According to r²SCAN, tetragonal Ga<sub>15</sub>InMg<sub>4</sub> (P4/mmm) has a 4p orbital population per Ga atom (occupied states) of 2.1 and an occupied Ga 4p band centre relative to E<sub>F</sub> of -3.96 eV.

According to r²SCAN, triclinic Y<sub>3</sub>Ca<sub>3</sub>N<sub>5</sub> (P-1) has a 4d orbital population per Y atom (occupied states) of 1.6, a centre of gravity of the occupied Y 4d states with respect to the top of the valence band of -1.53 eV, a 2p orbital population per N atom (occupied states) of 4.4 and a centre of gravity of the occupied N 2p states with respect to the top of the valence band of -1.14 eV.

At the r²SCAN level, hexagonal BiInZr<sub>4</sub>N<sub>2</sub> (P-6m2) shows a 4d orbital population per Zr atom (occupied states) of 2.8, an occupied Zr 4d band centre relative to E<sub>F</sub> of -2.93 eV, a 5s orbital population per In atom (occupied states) of 1.2, an occupied In 5s band centre relative to E<sub>F</sub> of -5.67 eV, a 5p orbital population per In atom (occupied states) of 2.2 and an occupied In 5p band centre relative to E<sub>F</sub> of -2.61 eV.

At the r2SCAN+rVV10 level, YSc2Te4 (C2/m) shows a 4d orbital population per Y atom (occupied states) of 2.0, a 3d orbital population per Sc atom (occupied states) of 1.7, an occupied Sc 3d band centre relative to E<sub>F</sub> of -3.00 eV, a 5s orbital population per Te atom (occupied states) of 1.7, an occupied Te 5s band centre relative to E<sub>F</sub> of -11.89 eV and a 5p orbital population per Te atom (occupied states) of 4.6.

At the r²SCAN level, rhombohedral Ga<sub>2</sub>Rh<sub>4</sub>CaSi (R-3m) shows a 4d orbital population per Rh atom (occupied states) of 8.5, an occupied Rh 4d band centre relative to E<sub>F</sub> of -2.61 eV, a 4s orbital population per Ga atom (occupied states) of 1.2, an occupied Ga 4s band centre relative to E<sub>F</sub> of -7.09 eV, a 4p orbital population per Ga atom (occupied states) of 2.2 and an occupied Ga 4p band centre relative to E<sub>F</sub> of -3.38 eV.

According to r2SCAN+rVV10, orthorhombic Sr<sub>2</sub>GeS<sub>4</sub> (Ama2) has a 4s orbital population per Ge atom (occupied states) of 1.2, a centre of gravity of the occupied Ge 4s states with respect to the top of the valence band of -9.45 eV, a 4p orbital population per Ge atom (occupied states) of 2.2, a 3p orbital population per S atom (occupied states) of 5.0 and a centre of gravity of the occupied S 3p states with respect to the top of the valence band of -1.52 eV.

According to r²SCAN, orthorhombic AlRu<sub>5</sub>Sc<sub>6</sub> (Immm) has a 3d orbital population per Sc atom (occupied states) of 1.8, an occupied Sc 3d band centre relative to E<sub>F</sub> of -1.87 eV, a 4d orbital population per Ru atom (occupied states) of 7.6, an occupied Ru 4d band centre relative to E<sub>F</sub> of -1.80 eV, a 3p orbital population per Al atom (occupied states) of 2.5 and an occupied Al 3p band centre relative to E<sub>F</sub> of -2.29 eV.

According to r2SCAN+rVV10, triclinic C<sub>18</sub>H<sub>15</sub>Cl<sub>3</sub>PSb (P-1) has a 2p orbital population per C atom (occupied states) of 3.1, a 5s orbital population per Sb atom (occupied states) of 1.9, a centre of gravity of the occupied Sb 5s states with respect to the top of the valence band of -7.48 eV, a 5p orbital population per Sb atom (occupied states) of 2.2, a 3p orbital population per P atom (occupied states) of 2.8 and a 1s orbital population per H atom (occupied states) of 0.7.

At the r2SCAN+rVV10 level, monoclinic C<sub>8</sub>H<sub>11</sub>FN<sub>6</sub>O<sub>7</sub> (Cc) shows a 2p orbital population per N atom (occupied states) of 3.4, a centre of gravity of the occupied N 2p states with respect to the top of the valence band of -5.61 eV, a 2p orbital population per F atom (occupied states) of 5.2 and a centre of gravity of the occupied F 2p states with respect to the top of the valence band of -6.01 eV.

At the r2SCAN+rVV10 level, C9H7FeO4 (P-1) shows a 2p orbital population per O atom (occupied states) of 4.4 and a centre of gravity of the occupied O 2p states with respect to the top of the valence band of -5.40 eV.

At the r²SCAN level, hexagonal TiSrSi<sub>3</sub>O<sub>9</sub> (P-6c2) shows a 3d orbital population per Ti atom (occupied states) of 1.9, a centre of gravity of the occupied Ti 3d states with respect to the top of the valence band of -3.38 eV, a 3p orbital population per Si atom (occupied states) of 0.9, a centre of gravity of the occupied Si 3p states with respect to the top of the valence band of -4.43 eV, a 2p orbital population per O atom (occupied states) of 5.1 and a centre of gravity of the occupied O 2p states with respect to the top of the valence band of -2.64 eV.

According to r²SCAN, hexagonal GaMgBa (P-62m) has a 5p orbital population per Ba atom (occupied states) of 5.9, an occupied Ba 5p band centre relative to E<sub>F</sub> of -13.66 eV, a 4s orbital population per Ga atom (occupied states) of 1.7, an occupied Ga 4s band centre relative to E<sub>F</sub> of -5.66 eV, a 4p orbital population per Ga atom (occupied states) of 3.3 and an occupied Ga 4p band centre relative to E<sub>F</sub> of -1.14 eV.